Computed values

formula & symmetry & case & method & remark & result \\
\hline
C2H5(ads) → C2H4(ads) + H(ads) on the Ir(211) surface & - & - & rev-vdW-DF2 & this method missed its lab check & E_a from the adsorbed reactant 0.31 eV \\
monoclinic ZrO2 (P21/c) (101) surface & - & with water at a chemical potential of -1.0 eV from a free molecule's energy at 0 K, lowest termination found & r²SCAN+rVV10 & not checked against measurements & surface energy 1.94 J/m²; water coverage 0 H2O per nm² \\
amorphous Al2O3 film surface with an areal OH density of 7.2/nm² & - & reaction AlMe3 → AlMe2* + Me* (AlMe3 = trimethylaluminium) at a full inhibitor layer of bis(dimethylamino)dimethylsilane (bound by SiMe2(NMe2)2 + H* → SiC4H12N* + C2H7N; 1.8 per nm²), less one molecule per cell,, cell footprint 1.11 nm² & ωB97M-V//r²SCAN+rVV10 & not checked against measurements; one patch of a glass that a learned potential made; the slab has a lower form & transition-state energy relative to the separated reactants -1.51 eV; activation barrier relative to the adsorbed state 0.27 eV; ΔE_TS = E_TS(with inhibitor) − E_TS(without inhibitor), best site on each surface -0.23 eV; E(adsorbed products) − E(separated reactants) -2.07 eV \\
zincblende Ge0.5Si0.5 & F-43m & substitutional gold impurity at the silicon site, ordered structure, -1 charge state & hybrid DFT (HSE06) & rough, as its electronic state depends on the k-points; the force constants are rough & Au–Ge stretching force constant for the 4 nearest Ge neighbors 6.7 eV/Å² \\
Ru(acac)3 adsorbed on Ru/Si-terminated CsCl-type RuSi(110) & - & acac: acetylacetonate & optB88-vdW//rev-vdW-DF2 & the same calculation in rev-vdW-DF2 missed its lab check & adsorption energy E_ads (negative = bound) -1.32 eV; formation energy referenced to solid Ru and gas-phase CH4, H2O and H2 15.10 eV \\
gaseous Al(C2H5)2(CH3O) & - & 10 Pa in 100 Pa N2 & unimolecular rate theory on CCSD(T)//PBE0-D3(BJ) & the same calculation in ωB97M-V missed its lab check on main-group rates & base-10 logarithm of the total one-step unimolecular dissociation rate in s⁻¹ at 100 °C -9.4; base-10 logarithm of the total one-step unimolecular dissociation rate in s⁻¹ at 200 °C -4.7; base-10 logarithm of the total one-step unimolecular dissociation rate in s⁻¹ at 300 °C -1.6; base-10 logarithm of the total one-step unimolecular dissociation rate in s⁻¹ at 400 °C 0.5; T_dec (total one-step unimolecular decomposition rate = 0.01 s⁻¹) 285 °C \\
amorphous multicomponent oxide with In, Ga and Zn cations in a mole ratio of 2:1:1 & - & O atom (neighbours Ga at 2.01 Å (which has 4 O), In at 2.14 Å (6 O), In at 2.23 Å (5 O), In at 2.35 Å (6 O); 2.87 Å from the defect) at an O vacancy (charge +1; the missing O was bonded to 1 In, 1 Ga and 1 Zn; nearest metals Ga at 1.8 Å, In at 2.3 Å, Zn at 2.6 Å, Ga at 3.4 Å and Zn at 3.5 Å) & LAK on r²SCAN geometries & a learned potential made the glass; it may ionize in a larger cell; this form is never the stable one in HSE06 & N_s↑ − N_s↓ in the atom's PAW sphere 0.007 electrons; on-site p spin magnetisation within the PAW radius 0.042 electrons \\
a-InGaZnO4 obtained at a quenching rate of 3 K ps⁻¹ & - & O atom (neighbours Zn at 1.90 Å (which has 3 O), In at 2.19 Å (5 O), Zn at 2.22 Å (5 O), In at 2.25 Å (6 O); 3.28 Å from the defect) at an O vacancy (charge +1; the missing O was bonded to 2 In, 1 Ga and 1 Zn; nearest metals Zn at 1.8 Å, In at 2.0 Å, Ga at 2.1 Å, In at 3.1 Å and Ga at 3.6 Å) & DFT (r2SCAN) & not checked against measurements; a learned potential made the glass; it may ionize in a larger cell; this form is never the stable one in HSE06 & A_iso(¹⁷O) -37.5 MHz; principal value of A(¹⁷O) with the smallest magnitude -30.1 MHz; intermediate-magnitude principal value of the ¹⁷O hyperfine tensor -30.3 MHz; ¹⁷O hyperfine coupling A_zz (largest-magnitude principal value) -52.0 MHz \\